Calculated properties

| compound | space group | system | method | remark | result |
|---|---|---|---|---|---|
| cleavage of SiH$_{3}$CH$_{3}$* into SiH$_{2}$CH$_{3}$* and H* on CoSi(100) with Co/Si termination and 1.9 preadsorbed Cp per nm² | - | 1.56 nm² surface supercell | rev-vdW-DF2 | this method missed its lab check on clean surfaces' barriers; it may split as it lands | barrier height from the adsorbed reactant to the transition state 0.15 eV |
| amorphous In-Ga-Zn-O (In:Ga:Zn = 3:1:2) | - | Zn atom (bonded to 4 O; 3.96 Å from the defect) at an O vacancy with one H 4.0 Å away (charge -1; as H on metal; the missing O was bonded to 2 In and 2 Zn; the metals nearest to the vacant site are In at 1.3 Å, In at 1.7 Å, In at 2.8 Å, Zn at 3.8 Å and Ga at 3.8 Å) | r²SCAN | such values missed their lab check; a learned potential made the glass; metals trap two of the electrons, and in HSE06 such forms are almost never as stable as charge +1 | ⁶⁷Zn NMR quadrupolar coupling parameter C_Q 30.3 MHz; quadrupolar asymmetry parameter η$_{Q}$ 0.86 |
| elementary step SiCl$_{4}$* → SiCl$_{3}$* + Cl* on the Si termination of NbSi$_{2}$(10$\bar{1}$2) at 6.5 nm⁻² Br precoverage | - | 1.53 nm² surface supercell | harmonic transition-state theory on RPBE//rev-vdW-DF2 | the surface itself rearranges; the layer rearranges into a higher form than its reference, and a lower one may exist; DFT didn't follow the whole path; may be too fast, as any rise to the separated fragments isn't counted; the reactant is unbound in this method, so this means little | log10(k$_{f}$/s⁻¹) at 200 °C -28.1; log10(k$_{f}$/s⁻¹) at 300 °C -21.1; log10(k$_{f}$/s⁻¹) at 400 °C -16.2 |
| amorphous Ga2O3 | - | reaction Ga-O + H2S → Ga-SH + H-O of one molecule with one Ga-O bond, at one 1.85 Å bond picked as typical, with the attacked Ga bonded to 5 O, and the leaving O to 2 Ga at an angle of 126° to the bond | r2SCAN on r2SCAN+rVV10 geometries | the same calculation in r2SCAN+rVV10 missed its lab check on reaction energies; a learned potential made the glass; other bonds change too; the search is unsure in glasses with a metal; the attacked bond doesn't fully break | ΔE$_{r}$ with respect to the isolated gas molecule and the empty glass host (exothermic if < 0) 1.14 eV |
| Ru | P6$_{3}$/mmc, hexagonal | cleavage along a (0001) plane doped with Sn at Ru sites, 3.95 Sn atoms/nm² (1 per 4 primitive surface cells), charge-neutral supercell, cleaved between atomic layers 2.13 Å apart | r2SCAN+rVV10 on r2SCAN geometries | not checked against measurements; r2SCAN probably overstates the clean faces' magnetism | ideal work of separation to form two relaxed surfaces 5.07 J/m^2 |
| amorphous In-Ga-Zn-O (In:Ga:Zn = 5:1:3) | - | O atom (neighbours Ga at 1.93 Å (which has 4 O), Zn at 2.09 Å (5 O), In at 2.15 Å (5 O), In at 2.18 Å (6 O)), quenched sample no. 2, free of defects, convolved with a 1 eV broadening function, energies calibrated on the observed peak of ZnO | r2SCAN with half a core hole | not checked against measurements; a learned potential made the glass | oxygen K-edge photoabsorption cross section at peak 1 of 2 1.05 Mb; oxygen K-edge photoabsorption cross section at peak 2 of 2 1.17 Mb |
| reaction WH2Cp2(g) + 26 O3(g) → W(s) + 10 CO2(g) + 26 O2(g) + 6 H2O(g) | - | - | optB88-vdW//rev-vdW-DF2 | this method missed its lab check, putting depositions too far uphill | electronic energy change of the reaction, ΔE -90.90 eV; reaction Gibbs energy at 200 °C with all gaseous species at partial pressures of 1 bar -100.69 eV; reaction Gibbs energy at 300 °C with all gaseous species at partial pressures of 1 bar -102.87 eV; reaction Gibbs energy at 400 °C with all gaseous species at partial pressures of 1 bar -104.99 eV |
| α-cristobalite SiO2(101) with 4.9 single silanols per nm² | - | C atom (in C6H18ClGaSbSi2; bonded to 3 H and Si; one of 6 alike) of the adsorbed product of the step O-GaCl2* + Sb(SiMe3)3 → O-GaCl(Sb(SiMe3)2)* + SiMe3Cl (earlier: GaCl3 monomer binds at O-H and loses Cl as HCl), coverage 0.61 per nm² | r2SCAN on r2SCAN+rVV10 geometries | the product may have lower forms; less sure, as electrons probably drifted into a level that the hole pulls down | Bader atomic charge q(C) in the core-hole final state, hole charge counted -1.38 e; increase in the adsorbate's Bader electron population with the core hole (an overestimate of the charge transfer) 0.08 |
| the gas-phase protolysis SiHCl3 + CH3SH → SiCl3SCH3 + H2 | - | - | transition-state theory with Eckart tunneling on ωB97M-V//ωB97X-D3(BJ) | this method missed its lab check on rates | log10 of the bimolecular rate constant in cm³/(molecule·s) at 100 °C (high-pressure limit) -39.8; log10 of the bimolecular rate constant in cm³/(molecule·s) at 200 °C (high-pressure limit) -34.5; log10 of the bimolecular rate constant in cm³/(molecule·s) at 300 °C (high-pressure limit) -31.0; log10 of the bimolecular rate constant in cm³/(molecule·s) at 400 °C (high-pressure limit) -28.5 |
| AlN(10-10), with one NH2 on each top Al and one H on each top N | - | band of the rock of NH2 bonded to Al (the higher in wavenumber of 2 such; one mode per cell) at the reacting site after the step N-H* + Hf(NMe2)4 → N-Hf(NMe2)3* + HNMe2, 0.9 nm² cell | rev-vdW-DF2 | not checked against measurements; the product may have lower forms | IR intensity per cell with the field normal to the surface 3.7 km/mol |
| otherwise clean GaP(110) | - | reaction AsH3(g) + CH3* → AsH2* + CH4(g) (exchange with a surface group; the molecule's H atom bonds to the surface group's C atom, and the rest of the molecule stays on the surface) at a surface Ga atom, a neighbouring P bears H, 1.25 nm² cell | HSE06-D3(BJ)//r2SCAN+rVV10 | not checked against measurements | forward barrier from the adsorbed state 1.07 eV; E$_{TS}$ relative to the separated reactants 0.08 eV; reverse activation energy relative to the adsorbed products 1.35 eV |
| Ir(111) with no preadsorbed species | - | band of the C-H stretch of CH bonded to two C and Pt (2 modes per cell) at the reacting site after the step Pt(MeCp)Me3 → Pt(MeCp)Me2* + Me*, 1.0 nm² supercell | r2SCAN+rVV10 | such values missed their lab check in r2SCAN+rVV10; other bonds also changed, which the equation doesn't show; the product may have lower forms | intensity-weighted mean harmonic frequency 3187 cm^-1; anharmonic vibrational frequency in the Morse approximation 3060 cm^-1; harmonic band position after H → D exchange 2355 cm^-1 |
| a shorted capacitor of polar (Pca21) Hf0.5Zr0.5O2 (001) between Ti-ended TiN(111) electrodes | - | 8 cation planes thick, ordered alloy, rock-salt TiN strained to fit the film, abrupt single-domain model, polarization counted from cubic fluorite, with 1/6 O added for each outermost cation at its top interface, polarized toward the top interface | spin-polarized r2SCAN+rVV10 on geometries relaxed without spin | the same calculation in HSE06 missed its lab check; sensitive to spin | electron Schottky barrier height with polarization pointing toward the interface 0.75 eV |
| adsorbed RhCl3 on RhAl(110) (mixed Al/Rh termination, 15.8 Rh/nm² preadsorbed) | - | simulation cell of 1.01 nm² in the surface plane | optB88-vdW//rev-vdW-DF2 | the same calculation in rev-vdW-DF2 missed its lab check on clean surfaces; the surface itself rearranges; it may split as it lands | chemisorption or physisorption energy (negative if bound) -5.26 eV |
| GaAlSb2 | P-4m2 | Li on Ga's site, an ordered alloy | HSE | a further charge may be stable | maximum stable charge state 0.00 e; minimum stable charge state -2 e |
| gaseous GeH(OMe)3 | - | name: trimethoxygermane | G0W0@ωB97X-D3(BJ)//ωB97X-D3(BJ) | not checked against measurements | electron binding energy of occupied level 13, numbered downward from the highest with degenerate levels taken together 22.2 eV; electron binding energy of occupied level 14, numbered downward from the highest with degenerate levels taken together 22.7 eV; electron binding energy of occupied level 15, numbered downward from the highest with degenerate levels taken together 30.6 eV; electron binding energy of occupied level 16, numbered downward from the highest with degenerate levels taken together 31.4 eV |
| rutile SnO2 | P42/mnm | Hg on Sn's site, net spin 2 μB at charge 0 and 1 μB at charge -1 | HISS | - | configuration coordinate displacement ΔQ for the 0/-1 transition 1.65 amu^½ Å; maximum atomic displacement between charge states 0 and -1 0.17 Å |
| gaseous GaH(NMe2)2 | - | name: bis(dimethylamido)hydridogallium | CCSD(T)//ωB97X-D3(BJ) | - | VIE 7.73 eV |
| Sr- and Nb-codoped o-Hf$_{0.5}$Zr$_{0.5}$O$_{2}$ (Pca2₁), Sr at 6.25% and Nb at 12.5% of the cation sublattice | - | zero stress, single Hf$_{13}$Zr$_{13}$Nb$_{4}$Sr$_{2}$O$_{64}$ SQS, lowest-energy unconstrained switching path found, 32 f.u. reversed | r²SCAN | not checked against measurements; its saddle is one of uniform reversal | polarization reversal barrier 24.7 meV per formula unit |
| monolayer boron phosphide on a polar monolayer of α-In2Se3-type Ga2Se3 | - | 2×2 on √3×√3 cells, rotated by 30°, the polar layer strained to fit, the polar layer's dipole away from boron phosphide, which lies on its sixfold side | HSE06 on r2SCAN+rVV10 geometries | not checked against measurements | computed E$_{gap}$ 1.0 eV |
| amorphous In-Zn-O with In:Zn = 1:2 | - | O atom (bonded to 2 In and 2 Zn; 3.16 Å from the defect) at an O vacancy holding two H (charge 0; as two H on metals; the missing O was bonded to 2 In and 2 Zn; nearest metals In at 2.1 Å, Zn at 2.2 Å, Zn at 2.4 Å, In at 2.8 Å and Zn at 3.0 Å) | r²SCAN | such values missed their lab check; a learned potential made the glass; includes a lasting rearrangement of the glass | ¹⁷O quadrupole coupling constant (C_Q) 3.20 MHz; quadrupolar asymmetry parameter η$_{Q}$ 0.48 |
| aqueous [ScBr(H2O)5]²⁺ | - | octahedral, singlet | ωB97M-V/SMD//B3LYP-D4 with no outer waters | - | Wiberg index W_Sc–Br 0.86; smallest WBI between Sc and a coordinated water molecule 0.35; highest Wiberg bond index (WBI) between Sc and a coordinated water molecule 0.40 |
| N diffusion along the Σ3(112)[1$\bar{1}$0] symmetric tilt GB in bcc Ta | - | - | RPBE | the same calculation in r2SCAN missed its lab check | energy of substitutional N above the most favourable N configuration there 2.64 eV; excess energy of N on an interstitial site over the most favorable N configuration there 0.00 eV |
| Si(111), with one OH on each top Si atom | - | band of the symmetric Mo-O stretch of O bonded to Mo (one mode per cell) at the reacting site after the step O-H* + MoO2Cl2 → O-MoO2Cl* + HCl, 1.2 nm² cell | GGA-PBEsol | not checked against measurements; an idealized termination; the product may have lower forms | IR intensity per cell with the field normal to the surface 0.0 km/mol |